Computed values

formula & symmetry & method & remark & energy of mixing from Ca4Cd and Ba4Cd in the I4/m structure [meV/atom] \\
\hline
Ba5Ca3Cd2 & P1 & vdW-DF3-opt1 & doubtful: it includes the strain energy of another functional's geometry & 21.26 \\